Computed values

c-silicon, Zn-vacancy complex (Zn_Si–Vac_Si), charge -2, spin 1, about C3v symmetry, nucleus: Zn with 3 Si at 2.38 Å, part of the defect, 3.58 Å from the atom with the most spin
functional: HSE06 hybrid DFT
quadrupole coupling eQVzz/h of ⁶⁷Zn: 52.9 MHz
field-gradient asymmetry η: 0.00
net spin on the atom (in its Voronoi cell): 0.008 electrons
net s spin on the atom (in its PAW sphere): -0.003 electrons
net p spin on the atom (in its PAW sphere): 0.002 electrons
net d spin on the atom (in its PAW sphere): 0.009 electrons